Task: estimate the r2SCAN+rVV10 result for the 8-formula-unit anatase TiO<sub>2</sub> cell containing 2 Sb_Ti and 2 N_O (minimum-energy arrangement among those tried, cell and ions relaxed to zero stress, Pmm2, a ≤ b along the undistorted anatase axes) (remark: this method missed its lab check; functionals disagree on whether it's polar; the cell is polar, so this may be a frozen ferroelectric's response).
Answer: soft-mode frequency along a 135 cm-1, soft-mode frequency along b 39 cm-1, soft-mode frequency along c 358 cm-1, soft-mode share of the ionic permittivity along a 0.26, soft-mode share of the ionic permittivity along b 0.65 and soft-mode share of the ionic permittivity along c 0.29

Q: What does GGA-PBEsol give for TiO<sub>2</sub>:Al,Ta (rutile, 1 Al_Ti + 1 Ta_Ti in 8 f.u.) (most stable configuration found, (110)-oriented film coherently strained on SnO<sub>2</sub>, P1 symmetry, ideal rutile axes with a ≤ b) (remark: the same calculation in r2SCAN+rVV10 missed its lab check; functionals give different space groups; for one orientation of the dopants; the cell is polar, so this may be a frozen ferroelectric's response; r2SCAN+rVV10 missed a lab check of how strain shifts anatase's soft mode; undoped rutile TiO2 comes out much too soft)?
A: The soft-mode frequency along a is 23 cm-1, the soft-mode frequency along b is 23 cm-1, the soft-mode frequency along c is 23 cm-1, the soft-mode share of the ionic permittivity along a is 0.11, the soft-mode share of the ionic permittivity along b is 0.11 and the soft-mode share of the ionic permittivity along c is 0.11.

Q: What does DFT-LDA give for rutile TiO2 with 2 La for Ti and 1 O vacancy in 8 formula units (lowest arrangement found, stress-free, space group P1, the ideal rutile cell's axes a ≤ b) (remark: the same calculation in r2SCAN+rVV10 missed its lab check; the rutile cell is probably only metastable; the rutile cell is partly reconstructed; undoped rutile TiO2 comes out much too soft)?
A: The soft-mode frequency along a is 180 cm-1, the soft-mode frequency along b is 227 cm-1, the soft-mode frequency along c is 355 cm-1, the soft-mode share of the ionic permittivity along a is 0.14, the soft-mode share of the ionic permittivity along b is 0.14 and the soft-mode share of the ionic permittivity along c is 0.13.

Q: What does DFT-LDA give for the 4-formula-unit SrTiO<sub>3</sub> perovskite supercell with 1 Hf substituted for Ti ((001) film coherently strained to LaNiO<sub>3</sub>, space group P4, pseudocubic axes with a ≤ b) (remark: the same calculation in r2SCAN+rVV10 missed its lab check; for one orientation of the dopants; the cell is polar, so this may be a frozen ferroelectric's response; r2SCAN+rVV10 missed a lab check of how strain shifts anatase's soft mode; omits the quantum motion that keeps real SrTiO3 non-polar)?
A: The soft-mode frequency along a is 208 cm-1, the soft-mode frequency along b is 208 cm-1, the soft-mode frequency along c is 131 cm-1, the soft-mode share of the ionic permittivity along a is 0.60, the soft-mode share of the ionic permittivity along b is 0.60 and the soft-mode share of the ionic permittivity along c is 0.27.

Q: What does GGA-PBEsol give for Ruddlesden-Popper-type Sr<sub>5</sub>Ti<sub>4</sub>O<sub>13</sub> ((001) film at -1% biaxial strain, space group Ccce, the ideal Ruddlesden-Popper cell's axes a ≤ b) (remark: the same calculation in r2SCAN+rVV10 missed its lab check; r2SCAN+rVV10 missed a lab check of how strain shifts anatase's soft mode)?
A: The soft-mode frequency along a is 90 cm-1, the soft-mode frequency along b is 90 cm-1, the soft-mode frequency along c is 177 cm-1, the soft-mode share of the ionic permittivity along a is 0.24, the soft-mode share of the ionic permittivity along b is 0.24 and the soft-mode share of the ionic permittivity along c is 0.38.

Task: estimate the GGA-PBEsol result for Ruddlesden-Popper Sr3Hf2O7 ((001) film at 0% biaxial strain, space group Cmc21, the ideal Ruddlesden-Popper cell's axes a ≤ b) (remark: the same calculation in r2SCAN+rVV10 missed its lab check; r2SCAN+rVV10 missed a lab check of how strain shifts anatase's soft mode).
Answer: soft-mode frequency along a 123 cm-1, soft-mode frequency along b 123 cm-1, soft-mode frequency along c 147 cm-1, soft-mode share of the ionic permittivity along a 0.16, soft-mode share of the ionic permittivity along b 0.16 and soft-mode share of the ionic permittivity along c 0.16

Q: What does GGA-PBEsol give for a perovskite SrTiO<sub>3</sub>/CaTiO<sub>3</sub> (111) superlattice (3 and 1 cation planes in turn, stress-free, space group R3, pseudocubic axes a ≤ b ≤ c) (remark: the same calculation in r2SCAN+rVV10 missed its lab check; functionals disagree on how polar it is; the cell is polar, so this may be a frozen ferroelectric's response; omits the quantum motion that keeps real SrTiO3 non-polar)?
A: The soft-mode frequency along a is 56 cm-1, the soft-mode frequency along b is 54 cm-1, the soft-mode frequency along c is 54 cm-1, the soft-mode share of the ionic permittivity along a is 0.22, the soft-mode share of the ionic permittivity along b is 0.22 and the soft-mode share of the ionic permittivity along c is 0.15.

Task: estimate the GGA-PBEsol result for rutile TiO<sub>2</sub> with 2 Al_Ti and 1 V_O per 16-f.u. cell (lowest arrangement found, (110) film at -1% biaxial strain, space group Fmm2, the ideal rutile cell's axes a ≤ b) (remark: the same calculation in r2SCAN+rVV10 missed its lab check; the rutile cell can't hold a distortion that may lower it; functionals disagree on how polar it is; for one orientation of the dopants; the cell is polar, so this may be a frozen ferroelectric's response; r2SCAN+rVV10 missed a lab check of how strain shifts anatase's soft mode; undoped rutile TiO2 comes out much too soft).
Answer: soft-mode frequency along a 91 cm-1, soft-mode frequency along b 91 cm-1, soft-mode frequency along c 50 cm-1, soft-mode share of the ionic permittivity along a 0.33, soft-mode share of the ionic permittivity along b 0.33 and soft-mode share of the ionic permittivity along c 0.69

Q: What does r2SCAN+rVV10 give for TiO<sub>2</sub>:Al,Ta (rutile, 1 Al_Ti + 1 Ta_Ti in 8 f.u.) (most stable structure found, monoclinic Cm, (110) film epitaxially constrained to IrO<sub>2</sub>, axes referred to ideal rutile with a ≤ b) (remark: this method missed its lab check; for one orientation of the dopants; the cell is polar, so this may be a frozen ferroelectric's response; r2SCAN+rVV10 missed a lab check of how strain shifts anatase's soft mode; undoped rutile TiO2 comes out much too soft)?
A: The soft-mode frequency along a is 29 cm-1, the soft-mode frequency along b is 29 cm-1, the soft-mode frequency along c is 65 cm-1, the soft-mode share of the ionic permittivity along a is 0.45, the soft-mode share of the ionic permittivity along b is 0.45 and the soft-mode share of the ionic permittivity along c is 0.46.

Q: What does GGA-PBEsol give for TiO<sub>2</sub> anatase (film orientation: (100), biaxial strain: 0%, space group: I41/amd, axes: ideal anatase cell) (remark: the same calculation in r2SCAN+rVV10 missed its lab check; r2SCAN+rVV10 missed a lab check of how strain shifts anatase's soft mode)?
A: The soft-mode frequency along a is 226 cm-1, the soft-mode frequency along b is 226 cm-1, the soft-mode frequency along c is 326 cm-1, the soft-mode share of the ionic permittivity along a is 0.82, the soft-mode share of the ionic permittivity along b is 0.82 and the soft-mode share of the ionic permittivity along c is 1.

Q: What does GGA-PBEsol give for NaNbO<sub>3</sub> in its perovskite form (fully relaxed, R3c, pseudocubic setting, a ≤ b ≤ c) (remark: the same calculation in r2SCAN+rVV10 missed its lab check; functionals give different space groups; the cell is polar, so this may be a frozen ferroelectric's response)?
A: The soft-mode frequency along a is 82 cm-1, the soft-mode frequency along b is 82 cm-1, the soft-mode frequency along c is 82 cm-1, the soft-mode share of the ionic permittivity along a is 0.32, the soft-mode share of the ionic permittivity along b is 0.24 and the soft-mode share of the ionic permittivity along c is 0.24.

Task: estimate the DFT-LDA result for rutile-phase TiO<sub>2</sub> (fully strained epitaxial (100) film on MoO<sub>2</sub>, C2 phase, ideal rutile axes) (remark: the same calculation in r2SCAN+rVV10 missed its lab check; one mode may be slightly unstable; r2SCAN+rVV10 missed a lab check of how strain shifts anatase's soft mode; undoped rutile TiO2 comes out much too soft).
Answer: soft-mode frequency along a 159 cm-1, soft-mode frequency along b 126 cm-1, soft-mode frequency along c 170 cm-1, soft-mode share of the ionic permittivity along a 0.93, soft-mode share of the ionic permittivity along b 0.28 and soft-mode share of the ionic permittivity along c 0.99